DFT results

## CuAu-ordered InGaSb2 (space group P-4m2, No. 115)
LDA results
mixing energy relative to InSb and GaSb in the F-43m structure: 14.78 meV/atom